Computed values

rhombohedral N3VW2 (No. 155) / WC / electronic DOS in a window of about ±0.2 eV centered on the Fermi energy: 0.516 states/eV per atom
orthorhombic CGeSi5Sn (No. 25), shear strain of +2.25% between the [001] and [010] directions / HSE06 / electronic DOS in a window of about ±0.2 eV centered on the Fermi energy: 0.048 states/eV per atom / strain energy: 2.297 meV per atom / shear stress component: 1.718 GPa
cubic Ni2Ti (No. 227), +0.8% uniaxial strain parallel to [001] / WC / electronic DOS in a window of about ±0.2 eV centered on the Fermi energy: 1.340 states/eV per atom
Ti5WZn2 (I4/mmm) / PBEsol / electronic DOS in a window of about ±0.2 eV centered on the Fermi energy: 1.383 states/eV per atom / elastic tensor component C11: 224.0 GPa / elastic tensor component C12: 74.56 GPa / elastic tensor component C13: 115.9 GPa / elastic tensor component C33: 152.5 GPa / elastic tensor component C44: 65.42 GPa
cubic HfV3 (No. 225) / r2SCAN / electronic DOS in a window of about ±0.2 eV centered on the Fermi energy: 1.623 states/eV per atom / average electron speed at the Fermi level: 3.490 10⁵ m/s / polarization-averaged intraband plasma energy: 6.215 eV / ρ_0λ averaged over transport directions: 5.179 10⁻¹⁶ Ω m²
MAX-phase InNZr2, biaxially strained by +1% in the (11-20) plane / vdW-DF3-opt2 / electronic DOS in a window of about ±0.2 eV centered on the Fermi energy: 0.419 states/eV per atom
tetragonal GaNSr (No. 129), uniaxial [100] strain of -3%, laterally clamped / PBEsol / electronic DOS in a window of about ±0.2 eV centered on the Fermi energy: 0.178 states/eV per atom / strain energy: 5.815 meV per atom / uniaxial stress σ (positive in tension): -3.542 GPa
hexagonal AgRu2 (No. 187) / PBEsol / electronic DOS in a window of about ±0.2 eV centered on the Fermi energy: 0.813 states/eV per atom / spin polarization near the Fermi level: -1.33 % / highest spin moment of any atom: 0.618 μB
orthorhombic Ag3Cu2InSn2 (No. 38) / r2SCAN / electronic DOS in a window of about ±0.2 eV centered on the Fermi energy: 0.233 states/eV per atom
LaNi2BiC (Cmcm) / LDA / electronic DOS in a window of about ±0.2 eV centered on the Fermi energy: 0.727 states/eV per atom
tetragonal IrPt2Si3 (No. 123) / LDA / electronic DOS in a window of about ±0.2 eV centered on the Fermi energy: 0.458 states/eV per atom
rhombohedral GeTa2W3 (No. 166) / PBEsol / electronic DOS in a window of about ±0.2 eV centered on the Fermi energy: 0.294 states/eV per atom / modulus of rigidity (Hill average): 121.3 GPa / VRH Young's modulus: 314.5 GPa / elastic tensor component C11: 454.5 GPa / elastic tensor component C12: 195.0 GPa / elastic tensor component C13: 143.1 GPa
tetragonal GeSbZr (No. 129), -1% uniaxial strain parallel to [001] / PBEsol / electronic DOS in a window of about ±0.2 eV centered on the Fermi energy: 0.332 states/eV per atom / strain energy: 1.210 meV per atom / uniaxial stress σ (positive in tension): -1.945 GPa
D022 Ni3W / HSE06 / electronic DOS in a window of about ±0.2 eV centered on the Fermi energy: 0.500 states/eV per atom / average electron speed at the Fermi level: 4.238 10⁵ m/s
PbVO2H (P4/mmm), on the lattice of BaVO2H / r2SCAN+rVV10 / electronic DOS in a window of about ±0.2 eV centered on the Fermi energy: 0.383 states/eV per atom / spin polarization near the Fermi level: 95.92 % / highest spin moment of any atom: 1.819 μB
LaNi2Ga2 (I4/mmm) / WC / electronic DOS in a window of about ±0.2 eV centered on the Fermi energy: 0.874 states/eV per atom
rhombohedral Co2Ni2Ru (No. 166), biaxially strained by +0.8% in the (0001) plane / r2SCAN / electronic DOS in a window of about ±0.2 eV centered on the Fermi energy: 1.073 states/eV per atom / spin polarization near the Fermi level: -36.40 % / highest spin moment of any atom: 1.962 μB / strain energy: 2.331 meV per atom / direction-averaged in-plane stress σ_ip (positive for tension): 3.912 GPa
rocksalt InP, uniaxial [111] strain of -2.25%, laterally clamped / r2SCAN / electronic DOS in a window of about ±0.2 eV centered on the Fermi energy: 0.485 states/eV per atom / average electron speed at the Fermi level: 7.091 10⁵ m/s / strain energy: 4.675 meV per atom / uniaxial stress σ (positive in tension): -3.213 GPa
Y2BiO2 (I4/mmm), +4.5% uniaxial strain along [100] / r2SCAN / electronic DOS in a window of about ±0.2 eV centered on the Fermi energy: 0.131 states/eV per atom
ZrNb4 (C2/m) / HSE06 / electronic DOS in a window of about ±0.2 eV centered on the Fermi energy: 1.206 states/eV per atom
tetragonal GaHf2Zn (No. 123) / r2SCAN / electronic DOS in a window of about ±0.2 eV centered on the Fermi energy: 0.696 states/eV per atom / average electron speed at the Fermi level: 3.840 10⁵ m/s / polarization-averaged intraband plasma energy: 4.427 eV / intraband plasma energy for polarisation parallel to the basal plane: 5.033 eV / c-axis Drude plasma frequency: 2.850 eV / ρ_0λ averaged over transport directions: 11.46 10⁻¹⁶ Ω m²
tetragonal BaCoNiSb2 (No. 119) / r2SCAN / electronic DOS in a window of about ±0.2 eV centered on the Fermi energy: 0.562 states/eV per atom / spin polarization near the Fermi level: -8.69 % / highest spin moment of any atom: 1.596 μB
Ta6PtAg (Pm-3) / mBEEF (remark: doubtful: the average over energy may be far from the value at the Fermi level itself, and can even change the other way) / electronic DOS in a window of about ±0.2 eV centered on the Fermi energy: 1.047 states/eV per atom
Ti2Pd3Ag (P4mm) / r2SCAN / electronic DOS in a window of about ±0.2 eV centered on the Fermi energy: 0.396 states/eV per atom / polarization-averaged intraband plasma energy: 3.885 eV / intraband plasma energy for polarisation parallel to the basal plane: 4.261 eV / c-axis Drude plasma frequency: 2.998 eV / ρ_0λ averaged over transport directions: 17.21 10⁻¹⁶ Ω m² / in-plane ρλ product: 14.17 10⁻¹⁶ Ω m²
rhombohedral Al2Ru5 (No. 166) / HSE06 / electronic DOS in a window of about ±0.2 eV centered on the Fermi energy: 0.529 states/eV per atom / spin polarization near the Fermi level: 60.08 % / highest spin moment of any atom: 1.896 μB
cubic C3GeSi4 (No. 215), at 6 gigapascals / MS1 / electronic DOS in a window of about ±0.2 eV centered on the Fermi energy: 0.131 states/eV per atom
tetragonal CuHfPdPt (No. 119), biaxially strained by +0.8% in the (001) plane / HSE06 / electronic DOS in a window of about ±0.2 eV centered on the Fermi energy: 0.311 states/eV per atom / average electron speed at the Fermi level: 6.605 10⁵ m/s / strain energy: 1.200 meV per atom / direction-averaged in-plane stress σ_ip (positive for tension): 1.558 GPa
Fr2WOCl5 (I4mm), at 4 GPa / TASK / electronic DOS in a window of about ±0.2 eV centered on the Fermi energy: 0.431 states/eV per atom
hexagonal Cu2Ni3Y (No. 191) / vdW-DF3-opt2 / electronic DOS in a window of about ±0.2 eV centered on the Fermi energy: 0.677 states/eV per atom
rhombohedral As2In5N2P (No. 160), +2.4% biaxial (0001) strain at constant perpendicular cell length / LDA / electronic DOS in a window of about ±0.2 eV centered on the Fermi energy: 0.095 states/eV per atom
trigonal AuInPd4 (No. 156) / PBEsol / electronic DOS in a window of about ±0.2 eV centered on the Fermi energy: 1.013 states/eV per atom / modulus of rigidity (Hill average): 36.77 GPa / VRH Young's modulus: 102.7 GPa / elastic tensor component C11: 190.3 GPa / elastic tensor component C12: 144.7 GPa / elastic tensor component C13: 135.3 GPa
Mg2HfZrAu4 (P4/mmm), on the lattice of Mg2HfZrRh4 / LDA / electronic DOS in a window of about ±0.2 eV centered on the Fermi energy: 0.411 states/eV per atom